First-principles data

α-cristobalite SiO2(101) with 4.9 NH2 per nm², band of the N-H stretch of weakly hydrogen-bonded NH2 bonded to Hf and Si (one mode per cell) at the reacting site after the step N-H* + Hf(NEtMe)4 → N-Hf(NEtMe)3* + HNEtMe, 1.6 nm² cell
functional: DFT-PBEsol
remark: one of several forms of this termination; the product may have lower forms
mean length of the bonds involved in the stretch: 1.047 Å

Ge(100)-(2×1), with one H on each dimer atom, band of the N-C stretch of CH3 bonded to N (mixed with the skeletal bend at Hf bonded to Ge and three N; N-C stretch of CH2 bonded to C and N; the higher in wavenumber of 2 such; one mode per cell) at the reacting site after the step Ge-H* + Hf(NEtMe)4 → Ge-Hf(NEtMe)3* + HNEtMe, 1.3 nm² cell
functional: DFT-PBEsol
remark: the product may have lower forms
mean length of the bonds involved in the stretch: 1.449 Å

clean Si0.25Ge0.75(001)-2×1, band of the symmetric Ge-H stretch of GeH3 bonded to Si (one mode per cell) at the reacting site after the step GeH4(g) → GeH3* + H* (at the two atoms of one dimer (bare Si and bare Si)), cell area 2.5 nm²
functional: rev-vdW-DF2
remark: the product may have lower forms
mean length of the bonds involved in the stretch: 1.545 Å

clean (-111) facet of m-HfO2, band of the Mo-O stretch of O bonded to Hf and Mo (the lower in wavenumber of 2 such; one mode per cell) at the reacting site after the step MoO2Cl2 → MoO2Cl* + Cl*, cell area 1.3 nm²
functional: DFT-PBEsol
remark: the product may have lower forms
mean length of the bonds involved in the stretch: 1.763 Å

otherwise Cl-passivated Si(001)-(2×1) surface, band of the Si-Se stretch of SeH bonded to Si (mixed with the motion of the slab's own bonds; one mode per cell) at the reacting site after the step H2Se(g) → SeH* + H* (at the two atoms of one dimer (bare Si and bare Si)), cell area 2.4 nm²
functional: DFT-PBEsol
remark: the product may have lower forms
mean length of the bonds involved in the stretch: 2.285 Å

saturated AlN(10-10) with one Al–NH2 bond per topmost Al and one N–H bond per topmost N, band of the C-H stretch of CH2 bonded to C and N (the 2nd highest in wavenumber of 3 such; one mode per cell) at the reacting site after the step N-H* + Hf(NEtMe)4 → N-Hf(NEtMe)3* + HNEtMe, cell area 0.9 nm²
functional: rev-vdW-DF2
remark: the product may have lower forms
mean length of the bonds involved in the stretch: 1.109 Å

adsorbate-free Cu(111), band of the antisymmetric C-H stretch of CH3 bonded to C (the higher in wavenumber of 2 such; one mode per cell) at the reacting site after the step EtSH → SEt* + H* (EtSH dissociates at a bond to H), cell area 0.9 nm²
functional: r2SCAN+rVV10
remark: the product may have lower forms
mean length of the bonds involved in the stretch: 1.093 Å
Cartesian harmonic force constant k coupling the two atoms along their bond: 29.9 eV/Å²

surface-hydroxylated α-Al2O3(0001) with bridge-bonded OH at an areal density of 15.3 nm⁻², band of the antisymmetric Si-C stretch of CH3 bonded to Si (mixed with the rock of CH3 bonded to Si; 2 modes per cell) at the reacting site after the step O-H* + SiMe3(NMe2) → O-SiMe3* + HNMe2, cell area 1.4 nm²
functional: rev-vdW-DF2
remark: the product may have lower forms
mean length of the bonds involved in the stretch: 1.890 Å

Si0.5Ge0.5(100)-(2×1):H (one H bonded to each dimer atom), band of the Ge-H stretch of GeH bonded to three Si (mixed with the Ge-H stretch of GeH bonded to Ge and two Si; one mode per cell), cell area 1.2 nm²
functional: rev-vdW-DF2
remark: one random arrangement of the alloy
mean length of the bonds involved in the stretch: 1.554 Å

(0001) surface of β-Si3N4 bearing 6.0 NH2 and 6.0 NH per square nanometer, band of the symmetric N-H stretch of weakly hydrogen-bonded NH2 bonded to Si (4 modes per cell) at the reacting site after the step N-H* + MoF6 → N-MoF5* + HF, cell area 1.5 nm²
functional: rev-vdW-DF2
remark: the product may have lower forms
mean length of the bonds involved in the stretch: 1.022 Å

adsorbate-free Co(0001), band of the antisymmetric C-H stretch of CH3 bonded to C (2 modes per cell) at the reacting site after the step EtSH → SEt* + H* (EtSH dissociates at a bond to H), cell area 0.8 nm²
functional: rev-vdW-DF2
remark: the product may have lower forms
mean length of the bonds involved in the stretch: 1.103 Å

adsorbate-free Ru(0001), band of the antisymmetric C-H stretch of CH2 bonded to C and S (mixed with the antisymmetric C-H stretch of CH3 bonded to C; one mode per cell) at the reacting site after the step EtSH → SEt* + H* (EtSH dissociates at a bond to H), cell area 1.0 nm²
functional: DFT-PBEsol
remark: the product may have lower forms
mean length of the bonds involved in the stretch: 1.103 Å

saturated GaN(10-10) with one Ga–NH2 bond per topmost Ga and one N–H bond per topmost N, band of the N-H stretch of weakly hydrogen-bonded NH bonded to three Ga (6 modes per cell), cell area 1.0 nm²
functional: rev-vdW-DF2
mean length of the bonds involved in the stretch: 1.037 Å

4H-SiC(0001), with one OH on each top Si atom, band of the O-H stretch of hydrogen-bonded OH bonded to Si (12 modes per cell), 1.0 nm² cell
functional: DFT-PBEsol
remark: an idealized termination
mean length of the bonds involved in the stretch: 0.986 Å

hydroxylated m-ZrO2(-111) surface at a bridging OH coverage of 4.5 nm⁻², band of the O-H stretch of OH bonded to Hf and Zr (one mode per cell) at the reacting site after the step O-H* + HfCl4 → O-HfCl3* + HCl, cell area 1.3 nm²
functional: DFT-PBEsol
remark: the product may have lower forms
mean length of the bonds involved in the stretch: 0.973 Å